Calculated properties

When ZrW2MoSe3S5 in Pm (+1% uniaxial strain along [100], other dimensions held) is calculated with optB88-vdW, the near-Fermi-level density of states (DOS, window half-width ≈ 0.4 eV) is 0.299 states/eV per atom.
When Y3Sc2SiTe5 in C2/m, #12 (+1.6% equibiaxial strain in (010)) is calculated with HSE06 hybrid DFT, the near-Fermi-level density of states (DOS, window half-width ≈ 0.4 eV) is 0.267 states/eV per atom, the strain energy per atom is 6.033 meV atom⁻¹ and the mean in-plane stress σ∥ (positive = tensile) is 1.960 GPa.
When Mo2V2STe7 in P3m1 is calculated with v2-sregTM, the near-Fermi-level density of states (DOS, window half-width ≈ 0.4 eV) is 0.390 states/eV per atom, the spin polarization around the Fermi energy is 5.14 % and the largest local spin magnetic moment μ_spin is 1.060 μB.
We ran HSE06 hybrid DFT on BaNb5O8 in P4/m, #83 (+0.75% equibiaxial strain in (001)) and found that its near-Fermi-level density of states (DOS, window half-width ≈ 0.4 eV) is 0.128 states/eV per atom, its strain energy per atom is 1.881 meV atom⁻¹ and its mean in-plane stress σ∥ (positive = tensile) is 2.983 GPa.